Mg2ZrO4 (#12) was studied in r²SCAN, where its V/N equals 12.9 A^3/atom.
cubic double perovskite Ba2ScTaO6 was studied in r²SCAN, where its V/N equals 14.0 A^3/atom.